Calculated properties

* Ta2Fe3Ni [R-3m], spins 120° order: PBEsol largest atomic spin magnetic moment 0.663 Bohr magnetons, energy relative to the FM-initialized state 94.24 meV per Fe atom
* nickel titanate [#155]: mBEEF (remark: not the ground state) largest atomic spin magnetic moment 1.640 Bohr magnetons; vs experimental value: NiTiO3 (ilmenite, R-3): ordered moment = 2.25 μB (for Ni)
* perovskite KNiF3 [Pm-3m]: PBEsol largest atomic spin magnetic moment 1.538 Bohr magnetons; vs experimental value: ordered moment = 1.9 μB (perovskite, for Ni, neutron diffraction)
* BiGa2FeO6 [#146], keeping the BiIn2FeO6 lattice: LDA largest atomic spin magnetic moment 3.841 Bohr magnetons